First-principles data

1. Pt1 Te1 in R-3m, two-dimensional (2D) nanosheet, 1 layer: rev-vdW-DF2 mean density of states in a window of roughly ±0.2 eV centred on EF 0.596 states/eV per atom
2. C2 Si1 Ta1 in R3m: DFT (PBEsol) mean density of states in a window of roughly ±0.2 eV centred on EF 0.387 states/eV per atom, avg. Fermi velocity vF 3.709 10⁵ m/s, G_VRH 91.83 GPa, polycrystalline Young's modulus (Hill) 240.4 GPa, second-order elastic constant C11 399.9 GPa, second-order elastic constant C12 124.4 GPa
3. Nb, (001) thin film, about 12 Å thick, with Mo for the outermost Nb: DFT (PBEsol) mean density of states in a window of roughly ±0.2 eV centred on EF 1.484 states/eV per atom, spin polarisation in the vicinity of the Fermi level 0.60 %, max. atomic spin moment ms 0.183 μ_B
4. S(11-20) slab in Pm-3m, 12.5 Å film: PBEsol+D3(BJ) mean density of states in a window of roughly ±0.2 eV centred on EF 0.469 states/eV per atom
5. NbAl3, (100) film, about 8 Å thick, with Ga for the outermost Al: DFT-LDA mean density of states in a window of roughly ±0.2 eV centred on EF 0.668 states/eV per atom
6. Au1 Ni2 in C2/m: DFT-LDA mean density of states in a window of roughly ±0.2 eV centred on EF 1.620 states/eV per atom, spin polarisation in the vicinity of the Fermi level -74.77 %, max. atomic spin moment ms 0.638 μ_B
7. NbW2CrP2 in P4mm, (110) surface, 9.0 Å film: PBE+rVV10L (remark: doubtful) mean density of states in a window of roughly ±0.2 eV centred on EF 0.672 states/eV per atom
8. C3 Ta1 W2(11-20) slab in P-6m2, 8.8 Å film: DFT (PBE) mean density of states in a window of roughly ±0.2 eV centred on EF 0.511 states/eV per atom
9. Pt1 Si2 Ti1(010) slab in Pmc21, 4.7 Å film: DFT (PBE) mean density of states in a window of roughly ±0.2 eV centred on EF 0.794 states/eV per atom
10. C3 Nb1 Ta2(100) slab in C2/m, 13.3 Å film: PW91 mean density of states in a window of roughly ±0.2 eV centred on EF 0.248 states/eV per atom
11. Ge1 Si2 Sn1(110) slab in P4/mmm, 13.6 Å film: DFT (PBEsol) (remark: doubtful) mean density of states in a window of roughly ±0.2 eV centred on EF 0.533 states/eV per atom
12. C1 Ta1 Ti1(11-20) slab in P3m1, 10.7 Å film: DFT (PBEsol) mean density of states in a window of roughly ±0.2 eV centred on EF 0.814 states/eV per atom